Calculated properties

Crystal & Space group & Functional & Remark & Result \\
\hline
rhombohedral CrSnS3 & R-3 & r²SCAN+rVV10 & may be too low, without LO-TO splitting & phonon cutoff frequency 360 1/cm \\
tetragonal Sr2Cu3O4Br2 & I4/mmm & r²SCAN & may be too low, without LO-TO splitting & phonon cutoff frequency 601 1/cm \\
trigonal Sr2CaO3 & P-3m1 & r²SCAN & - & phonon cutoff frequency 505 1/cm; highest LO phonon frequency at Γ 505 1/cm; average phonon wavenumber 243 1/cm; Debye temperature from the mean phonon frequency 466 K; widest phononic band gap 0 1/cm; zero-point vibrational energy (ZPVE) 45.2 meV/atom \\
ZnGeF4 & C2/c & r²SCAN+rVV10 & - & phonon cutoff frequency 566 1/cm; highest LO phonon frequency at Γ 564 1/cm; average phonon wavenumber 231 1/cm; Debye temperature from the mean phonon frequency 443 K; widest phononic band gap 0 1/cm; zero-point vibrational energy (ZPVE) 42.9 meV/atom \\
Rb3W2Cl9 & P63/mmc & r²SCAN+U+rVV10 & - & phonon cutoff frequency 337 1/cm; average phonon wavenumber 145 1/cm; Debye temperature from the mean phonon frequency 277 K; widest phononic band gap 41 1/cm; zero-point vibrational energy (ZPVE) 26.9 meV/atom; specific heat at constant volume at 298 K 0.350 J/g·K \\
orthorhombic NaTa3O8 & Ibam & r²SCAN & - & phonon cutoff frequency 900 1/cm; average phonon wavenumber 375 1/cm; Debye temperature from the mean phonon frequency 719 K; widest phononic band gap 0 1/cm; zero-point vibrational energy (ZPVE) 69.7 meV/atom; specific heat at constant volume at 298 K 0.322 J/g·K \\
monoclinic CoPd2F9 & C2 & r²SCAN+U & has imaginary modes; may be too low, without LO-TO splitting & phonon cutoff frequency 598 1/cm \\
hexagonal Tb3FeAlS7 & P6_3 & r²SCAN & - & phonon cutoff frequency 496 1/cm; highest LO phonon frequency at Γ 495 1/cm; average phonon wavenumber 207 1/cm; Debye temperature from the mean phonon frequency 396 K; widest phononic band gap 69 1/cm; zero-point vibrational energy (ZPVE) 38.4 meV/atom \\
gadolinite-(Y) (Y2Be2FeSi2O10) & - & r²SCAN+U & - & phonon cutoff frequency 1105 1/cm; highest LO phonon frequency at Γ 1093 1/cm; average phonon wavenumber 481 1/cm; Debye temperature from the mean phonon frequency 923 K; widest phononic band gap 51 1/cm; zero-point vibrational energy (ZPVE) 89.5 meV/atom \\
triclinic Y2V2O7 & P-1 & r²SCAN+U & - & phonon cutoff frequency 873 1/cm; highest LO phonon frequency at Γ 871 1/cm; average phonon wavenumber 362 1/cm; Debye temperature from the mean phonon frequency 695 K; widest phononic band gap 0 1/cm; zero-point vibrational energy (ZPVE) 67.3 meV/atom \\
orthorhombic YMoO3 & Pnma & r²SCAN+U & - & phonon cutoff frequency 686 1/cm; highest LO phonon frequency at Γ 684 1/cm; average phonon wavenumber 330 1/cm; Debye temperature from the mean phonon frequency 632 K; widest phononic band gap 35 1/cm; zero-point vibrational energy (ZPVE) 61.3 meV/atom \\
triclinic Sr4CoMn2O9 & P1 & r²SCAN+U & - & phonon cutoff frequency 721 1/cm; highest LO phonon frequency at Γ 719 1/cm; average phonon wavenumber 316 1/cm; Debye temperature from the mean phonon frequency 606 K; widest phononic band gap 0 1/cm; zero-point vibrational energy (ZPVE) 58.7 meV/atom \\
monoclinic MgSb2Se4 & C2/m & r²SCAN+rVV10 & - & phonon cutoff frequency 279 1/cm; highest LO phonon frequency at Γ 278 1/cm; average phonon wavenumber 134 1/cm; Debye temperature from the mean phonon frequency 257 K; widest phononic band gap 0 1/cm; zero-point vibrational energy (ZPVE) 24.9 meV/atom \\
Cr3Si-type Nb3Rh & - & r²SCAN & - & phonon cutoff frequency 299 1/cm; average phonon wavenumber 165 1/cm; Debye temperature from the mean phonon frequency 316 K; widest phononic band gap 0 1/cm; zero-point vibrational energy (ZPVE) 30.6 meV/atom; specific heat at constant volume at 298 K 0.247 J/g·K \\
orthorhombic Y3O2(SeO3)2Cl & Pnma & r²SCAN & - & phonon cutoff frequency 874 1/cm; highest LO phonon frequency at Γ 874 1/cm; average phonon wavenumber 333 1/cm; Debye temperature from the mean phonon frequency 639 K; widest phononic band gap 47 1/cm; zero-point vibrational energy (ZPVE) 61.9 meV/atom \\
tetragonal AlPSe4 & P-42c & r²SCAN+rVV10 & - & phonon cutoff frequency 480 1/cm; average phonon wavenumber 205 1/cm; Debye temperature from the mean phonon frequency 393 K; widest phononic band gap 67 1/cm; zero-point vibrational energy (ZPVE) 38.1 meV/atom; specific heat at constant volume at 298 K 0.358 J/g·K \\
monoclinic Mg3FeO4 & P2_1/m & r²SCAN+U & - & phonon cutoff frequency 699 1/cm; highest LO phonon frequency at Γ 685 1/cm; average phonon wavenumber 369 1/cm; Debye temperature from the mean phonon frequency 709 K; widest phononic band gap 0 1/cm; zero-point vibrational energy (ZPVE) 68.7 meV/atom \\
rhombohedral AgBiIn4S8 & R3m & r²SCAN & - & phonon cutoff frequency 342 1/cm; average phonon wavenumber 175 1/cm; Debye temperature from the mean phonon frequency 336 K; widest phononic band gap 0 1/cm; zero-point vibrational energy (ZPVE) 32.6 meV/atom; specific heat at constant volume at 298 K 0.314 J/g·K \\
orthorhombic NbMnP & Pnma & r²SCAN & - & phonon cutoff frequency 415 1/cm; average phonon wavenumber 249 1/cm; Debye temperature from the mean phonon frequency 478 K; widest phononic band gap 71 1/cm; zero-point vibrational energy (ZPVE) 46.3 meV/atom; specific heat at constant volume at 298 K 0.367 J/g·K \\
BiMnSe2I & C2/m & r²SCAN+rVV10 & - & phonon cutoff frequency 215 1/cm; highest LO phonon frequency at Γ 215 1/cm; average phonon wavenumber 110 1/cm; Debye temperature from the mean phonon frequency 210 K; widest phononic band gap 0 1/cm; zero-point vibrational energy (ZPVE) 20.4 meV/atom \\
rhombohedral K3CuS2 & R-3c & r²SCAN+rVV10 & - & phonon cutoff frequency 432 1/cm; highest LO phonon frequency at Γ 432 1/cm; average phonon wavenumber 147 1/cm; Debye temperature from the mean phonon frequency 282 K; widest phononic band gap 119 1/cm; zero-point vibrational energy (ZPVE) 27.3 meV/atom \\
orthorhombic chromium arsenate & Imma & r²SCAN+U & - & phonon cutoff frequency 989 1/cm; highest LO phonon frequency at Γ 980 1/cm; average phonon wavenumber 435 1/cm; Debye temperature from the mean phonon frequency 835 K; widest phononic band gap 14 1/cm; zero-point vibrational energy (ZPVE) 80.9 meV/atom \\
rhombohedral SrHf4(PO4)6 & R-3 & r²SCAN & - & phonon cutoff frequency 1242 1/cm; highest LO phonon frequency at Γ 1242 1/cm; average phonon wavenumber 484 1/cm; Debye temperature from the mean phonon frequency 929 K; widest phononic band gap 330 1/cm; zero-point vibrational energy (ZPVE) 90.0 meV/atom \\
monoclinic Li2Co(SO4)2 & P2_1/c & r²SCAN+U & - & phonon cutoff frequency 1250 1/cm; average phonon wavenumber 501 1/cm; Debye temperature from the mean phonon frequency 960 K; widest phononic band gap 330 1/cm; zero-point vibrational energy (ZPVE) 93.1 meV/atom; specific heat at constant volume at 298 K 0.791 J/g·K \\